Calculated properties

compound & case & functional & remark & result \\
\hline
HfSiO$_{4}$-covered Si(001) & O atom (bonded to 2 Si at 1.65 Å with an angle of 143°; 1.7 Å from the defect's centre; at the interface) at a Si dangling bond (backed by two Si and one O) (charge 0; spin moment 1 μB; 0.6 Å into the Si from the interface) in a stack & PBEsol ΔSCF on HSE06 geometries & atoms' shifts narrowly missed their lab check; one small model of the interface & initial-state term of the O 1s XPS chemical shift, measured from the mean peak position within the amorphous HfSiO$_{4}$ layer of the model without the defect 0.31 eV; screening contribution to the O 1s binding-energy shift with respect to the average inside the a-HfSiO$_{4}$ without the defect -0.72 eV \\
α-cristobalite SiO2(101) with 4.9 single silanols per nm² & O atom (in C10H10LaO3; bonded to O and C; one of 2 alike) of the adsorbed product of the step O-La(C5H5)2* + O3 → O-La(C5H5)(C5H5O3)* (earlier: LaCp3 binds at O-H and loses Cp as CpH), coverage 0.61 per nm² & r²SCAN ΔSCF on r²SCAN+rVV10 geometries & not checked against measurements; the product may have lower forms & O 1s XPS shift, initial-state part (ref. O bonded to O in O$_{3}$ gas) -1.48 eV \\
monoclinic zirconia & O$_\text{i}$–Hf$_\text{Zr}$ center, charge +2, atom: O with 2 O at 1.47 to 1.50 Å and 2 Zr at 2.29 to 2.60 Å, part of the defect & r²SCAN ΔSCF & such values missed their lab check & initial-state term of ΔE$_{B}$(O 1s) (reference: mean over O sites in the perfect lattice) 6.01 eV \\
bare Cu2O(111) & O atom (in C13H17HfO; bonded to C and Hf) of reacted Hf(MeCp)2Me(OMe) (split into C13H17HfO (on O) and CH3 (on Cu)), coverage 0.81 per nm² & r²SCAN ΔSCF on r²SCAN+rVV10 geometries & not checked against measurements; another termination may be more stable; the surface is metastable, as it has a lower form; includes a rearrangement of the slab; other products may be lower & initial-state part of the O 1s shift (relative to O bonded to C and Hf in gaseous Hf(MeCp)2Me(OMe)) 1.44 eV \\